Formula  Space group  System  Theory  Remark  Surface energy per unit area [J m-2]
SnRbCl2I  P-1  (110) facet, 18.4 Å thin film  LDA  doubtful: it includes the strain energy of another functional's geometry  0.16
LaSrSi4  I-4m2  (100) facet, 6.6 Å thin film  MACE-MPA-0 (machine-learned potential)  -  0.88